Ba2Pt6GaAl (space group R-3m) | r²SCAN | plasma frequency: 2.42 eV | rms Fermi velocity: 5.25 ×10⁵ m/s | resistivity times mean free path: 48.4 ×10⁻¹⁶ Ω m² | lowest plasma frequency: 1.06 eV | highest plasma frequency: 2.86 eV | resistivity times mean free path along best axis: 35.3 ×10⁻¹⁶ Ω m²